formula & space group & case & theory & remark & result \\
\hline
reaction TaCpN* → TaN* + (Cp)* on N-terminated ε-TaN(10-11) & - & - & harmonic transition-state theory on RPBE//rev-vdW-DF2 & - & log10 of the forward rate constant in s⁻¹ at 200 °C -18.6; log10 of the forward rate constant in s⁻¹ at 300 °C -13.3; log10 of the forward rate constant in s⁻¹ at 400 °C -9.6; log₁₀(k_−1/s⁻¹), reverse step, per site with θ = 1 for each reacting adsorbate, T = 300 °C -2.6 \\
scandium-doped wurtzite AlN, 50% of cation sites, column-ordered along the c direction & - & Al24Sc24N48 supercell, cell shape and volume relaxed to zero stress & DFT (PBEsol) & - & longitudinal sound velocity v_33^D 7.69 km s⁻¹ \\
the aqueous cleavage of the Ge-Ge bond of Ge(GeH3)(OH)2-GeH3 (a cluster model of germanium) by OH⁻ & - & 3 further explicit waters, etchant at 1 mol/L, associative path & ωB97M-V/SMD//B3LYP-D4 & this method missed its lab check & electronic energy of the exit-channel complex relative to the separated-reactant asymptote -59.4 kJ mol⁻¹ \\
zinc-blende InP & F-43m & Pt on In's site & r2SCAN+rVV10 & this charge state isn't settled & Bader charge on Pt for defect charge state q = +2 -0.23 e; Bader charge on Pt for defect charge state q = -1 -0.34 e \\
wz-GaN:Zn,Si with 8.33% Zn and 8.33% Si as percentages of all cation sites & - & (0001) film, 0% biaxial strain, one Ga40Zn4Si4N48 SQS, single-domain & DFT-LDA & not checked against measurements & e33 piezoelectric coefficient 0.78 C/m²; e31 piezoelectric coefficient -0.48 C/m²; e15 piezoelectric coefficient -0.31 C/m²; e31,eff of a substrate-clamped thin film -0.68 C/m² \\
interstitial H in amorphous Ga-Zn oxide (Ga:Zn = 1:2) & - & 156-atom sample no. 3, Fermi level at the conduction band minimum, against ½H2 & HSE06 (relaxed in HSE06) & a learned potential made the glass; the activation energy is too high, to judge by measurements & E_form,min + E_mig (long-range), charge +1 0.76 eV \\
rutile O2Sn & - & titanium-on-tin substitution, charge +1, spin 1/2, about C2v symmetry, nucleus: Sn with 6 O at 2.05 to 2.10 Å, 4.76 Å from the atom with the most spin & HSE06 hybrid DFT & - & site spin magnetisation (Voronoi-cell integration) 0.000 electrons \\
4H-SiC & P63mc & Be on C's site, on the quasi-cubic site of C, net spin 2 μB at charge +2 and 3 μB at charge +1, in a metastable form at charge +2 & HSE06 hybrid DFT & it has rearranged away from the named sites; one charge is never the lowest (negative U) & E(2+/+) - E_VBM 0.89 eV; E_CBM - E(2+/+) 2.25 eV \\
decomposition of chemisorbed or physisorbed CH3CH2CH3 to surface-bound CH3CH2CH2 and H on N/Ti-terminated TiN(100) & - & - & r2SCAN+rVV10//rev-vdW-DF2 & not checked against measurements & ΔE_rxn (species adsorbed separately) 0.85 eV \\
surface reaction CH2CHC(O)CHCHC_ads → CH2CHC(O)CHCC_ads + H_ads on single-crystal Rh(211) & - & - & optB88-vdW//rev-vdW-DF2 & the same calculation in rev-vdW-DF2 missed its lab check & forward activation barrier from the adsorbed reactant 0.82 eV \\
Σ37 (743)[-111] symmetric tilt grain boundary in diamond-cubic Si & - & - & r2SCAN meta-GGA & may depend on the cell's size & r_max of interstitial sites (site centre to nearest nucleus) 2.88 Å \\
gaseous SnOBr2⁻ & - & doublet, anion of: dibromooxotin & ωB97X-D3(BJ) & - & ZPE 0.084 eV \\
amorphous InGaO_x (In/Ga = 1/1) & - & O atom (neighbours In at 2.11 Å (which has 4 O), In at 2.11 Å (6 O), In at 2.12 Å (6 O); 2.83 Å from the defect) at an O vacancy holding one H (charge -1; as H on metal; the missing O was bonded to 2 In and 1 Ga; nearest metals In at 1.8 Å, In at 2.1 Å, Ga at 2.1 Å, In at 3.7 Å and Ga at 3.7 Å) & r2SCAN meta-GGA & such values missed their lab check; a learned potential made the glass; metals trap two of the electrons, and in HSE06 such forms are almost never as stable as charge +1 & nuclear quadrupole coupling constant C_Q of ¹⁷O 4.38 MHz; quadrupolar asymmetry 0.54 \\
a Si vacancy near the interface of Si4O5N2 on Si(001) & - & 0.6 Å into the Si from interface 2, at a site bonded to 2 O + 2 Si, Fermi level at the VBM of Si, against Si & r2SCAN meta-GGA & one site in one model; includes a wider rearrangement of the stack; not checked against measurements & defect formation energy E_f for q = +2 3.92 eV; defect formation energy E_f for q = 0 2.86 eV \\
a-In–Ga–Zn–O with cation ratio In:Ga:Zn = 1:1:2 & - & Ga atom (neighbours O at 1.83, 1.84 and 1.92 Å; H at 1.60 Å; nearest metal Ga at 2.97 Å; 1.6 Å from the defect) at an O vacancy holding one H (charge +1; as H on metal; the missing O was bonded to 1 In, 1 Ga and 1 Zn; nearest metals Ga at 1.6 Å, In at 2.1 Å, Zn at 2.4 Å, Zn at 3.2 Å and Zn at 3.3 Å) & HSE06 on r2SCAN geometries & such values missed their lab check; a learned potential made the glass & ⁷¹Ga QCC (C_Q) 18.7 MHz; quadrupolar asymmetry 0.55 \\
coherently strained Ti on Fe(100) & - & 1 monolayer & r2SCAN+rVV10 & - & work function Φ 3.88 eV; shortest distance between the first layer and substrate Fe atoms 2.49 Å; mean Bader charge per first-layer atom 0.81 e; absolute value of the Hirshfeld-projected spin moment per atom, top layer 1.14 μB; top-layer ε_d relative to E_F 0.86 eV \\